orthorhombic ZnInGaSnN₄ (space group #39), Cm-ordered, unlike-pair fraction 100% by PET-OMat-S (machine-learned potential) -> Hill shear modulus 70.23 GPa, Hill Young's modulus EH 179.6 GPa, maximum phonon frequency at Γ (simulation cell) 618.8 cm⁻¹, E − E(Pm ordering) -36.64 meV per atom, Poisson's ratio (Hill) 0.278, polycrystalline longitudinal sound velocity 5.999 km/s
Nb6C5S (space group P-31m) by SevenNet-0 (machine-learned potential) -> formation energy per atom -0.47 eV/atom